Calculated properties

Crystal; Symmetry; Functional; Bulk modulus B [GPa]
Sn(TeO3)2; Pa-3; r²SCAN; 32